1. TaSi2 in P6222, free-standing 0.78 nm thick (10-11) film, 20 atomic layers, both faces Si-terminated and cut 0.67 Å above the next Si layer: RPBE on rescaled r²SCAN geometries g(EF), electronic density of states per atom at the Fermi level 0.505 states/(eV atom)
2. hexagonal Re in P63/mmc, self-supporting film (orientation (0001), thickness 1.78 nm), 8-layer slab: r2SCAN meta-GGA g(EF), electronic density of states per atom at the Fermi level 0.534 states/(eV atom)